Computed values

Q: What does Boltzmann equation in r2SCAN give for Zn3BeSe4 in #215?
A: The coherence fraction κ_C/(κ_P + κ_C) at 300 K from r2SCAN BTE calculations is 0.95 %, the lattice thermal conductivity anisotropy ratio κ_max/κ_min at 300 K (BTE, r2SCAN) is 1.00, the minimum principal component of κ_ph(300 K) from the BTE at the r²SCAN level is 15.96 W m-1 K-1, the mean phonon Γ/ω at 300 K (r2SCAN BTE) is 0.66 %, the average lattice thermal conductivity at 300 K from the Boltzmann transport equation with r2SCAN is 15.96 W m-1 K-1 and the average lattice thermal conductivity at 300 K for a grain size of 20 nm (r2SCAN) is 3.41 W m-1 K-1.